r²SCAN run on Al4AsNP2 (R3m) finished: calculated smallest direct gap = 0.327 eV
PET-OMat-S+D3(BJ) (machine-learned potential) run on Cl3I3Na2Pb2 (P-4m2), under 2 GPa finished: volume = 37.4 Å³ per atom
MACE-MPA-0 (machine-learned potential) run on Cr2Ni3Zn (P4/mmm) finished: energy of formation = -0.02 eV per atom
GGA-PBE run on B3Al2As5 (C2) finished: longitudinal speed of sound in a polycrystal = 6.607 km/s, transverse speed of sound in a polycrystal = 4.023 km/s, elastic Debye temperature = 510.5 K
PW91 run on Na2TaNbO6 (C2/c) finished: hole mass (harmonic mean over directions) = 2.362 m_e
SevenNet-l3i5 (machine-learned potential) run on Ga3InN4 (P-4m2), biaxially strained by +2.4% in the (001) plane (remark: without LO-TO splitting) finished: top optical phonon = 611 cm⁻¹
GGA-PBEsol run on 4H-Ge, biaxially strained by +3% in the (10-10) plane finished: energy relative to the unstrained cell = 18.75 meV/atom, mean in-plane stress, positive in tension = 3.947 GPa
AM05 run on γ-CuTi (P4/nmm) (remark: doubtful: it includes the strain energy of another functional's geometry) finished: energy relative to the CuPt type structure = -258.3 meV/atom
PBEsol+SOC run on La3Pt3Bi4 (I-43d) (remark: doubtful: it includes the strain energy of another functional's geometry) finished: energy of formation = -0.87 eV per atom
SCAN run on Li8BaSrB4O12 (Cmmm) (remark: doubtful: it includes the strain energy of another functional's geometry) finished: energy of formation = -2.64 eV per atom
LDA run on NbSSe (R3m) finished: density of states within about 0.2 eV of the Fermi level = 0.872 states/eV per atom, mean Fermi velocity = 2.376 10⁵ m/s
GFN1-xTB (tight binding) run on C5Si4Ti (R3m) (remark: without LO-TO splitting) finished: top optical phonon = 796 cm⁻¹
HSE06@PBE run on SrZrO3 (Cmcm) finished: calculated band gap = 5.46 eV
GGA-PBE run on CoNi3Si8 (R-3m) finished: lattice constant a = 3.826 Å, lattice constant c = 37.48 Å, density = 4.818 g/cm³, mean distance to the nearest neighbour = 2.322 Å
GGA-PBE run on AlTi (I4_1/amd) finished: lattice constant a = 3.856 Å, lattice constant c = 8.826 Å, density = 3.788 g/cm³, mean distance to the nearest neighbour = 2.727 Å [experiment: AlTi (P4/mmm): density 3.91 g/cm³]
LDA run on Al2AsGaN4 (Pm) finished: volume = 11.2 Å³ per atom
GGA-PBEsol run on GaO3Sc (R-3) finished: energy relative to the R3c order = 12.28 meV/atom
rev-vdW-DF2 run on K2NbO6Ta (P4/mmm) (remark: doubtful) finished: mean electron mass = 0.39 electron masses
r²SCAN run on GeMoSi3Ti3 (Pmm2), biaxially strained by +2.4% in the (100) plane finished: longest distance from Mo to its first shell of neighbours = 2.988 Å, strain normal to the (100) plane = -2.260 %
PBE+D3(BJ) run on Al2B4N3P3 (Cm), -1% biaxial strain in the (001) plane finished: lattice constant a = 13.89 Å, lattice constant b = 2.844 Å, lattice constant c = 8.751 Å, density = 2.569 g/cm³, mean distance to the nearest neighbour = 1.637 Å, shortest distance from P to its first shell of neighbours = 1.761 Å
SevenNet-0 (machine-learned potential) run on Co4Fe3Pd4Pt (Pmm2) finished: energy of formation = 0.00 eV per atom
GGA-PBEsol run on F2S2YbZr (P4mm), lattice fixed to that of EuZrS2F2 finished: mean distance to the nearest neighbour = 2.476 Å, mean distance from the Yb site to its 9 nearest neighbours = 2.663 Å
GGA-PBEsol run on IMgScTe2 (I-4m2) finished: volume = 33.7 Å³ per atom
PBE+U run on Li4MnO4 (Cmcm) finished: net moment = 0.33 μB per atom